Q: What does DD-r²SCAN give for the complex formed by a La-for-Hf substitution and a C-for-O substitution in monoclinic HfO2 (P21/c) (global-minimum configuration found for each charge state) (remark: the supercell may bias an open shell's anisotropy; not checked against measurements)?
A: The dE_f/dε_∥ ((001) biaxial strain, tension positive, charge state -2, EF = E_VBM) is -433 meV/% and the formation energy strain slope, uniaxial tension ∥ [100], q = -2, EF − E_VBM = 0 is -200 meV/%.

Q: What does DD-r²SCAN give for Zn on Al's site next to Zn on Al's site in α-Al2O3 (R-3c) (in its lowest form at each charge) (remark: the supercell may bias an open shell's anisotropy; not checked against measurements)?
A: The dE_f/dε_∥ ((001) biaxial strain, tension positive, charge state -1, EF = E_VBM) is -411 meV/%, the minimum ∂E_form/∂ε over orientations, uniaxial tension along [100] with lateral relaxation, charge state -1, Fermi level at Ev is -165 meV/% and the max. dE_f/dε over orientations (uniaxial stress ∥ [100], tensile ε > 0, q = -1, EF = E_VBM) is -130 meV/%.

Q: What does hybrid DFT (HSE06) give for the complex formed by a Sn-for-Si substitution and a C-for-Si substitution in alpha-quartz SiO2 (global-minimum configuration found for each charge state) (remark: the supercell may bias an open shell's anisotropy; not checked against measurements)?
A: The dE_f/dε_∥ ((001) biaxial strain, tension positive, charge state +1, EF = E_VBM) is 27 meV/%, the minimum ∂E_form/∂ε over orientations, uniaxial tension along [100] with lateral relaxation, charge state +1, Fermi level at Ev is -26 meV/% and the max. dE_f/dε over orientations (uniaxial stress ∥ [100], tensile ε > 0, q = +1, EF = E_VBM) is 86 meV/%.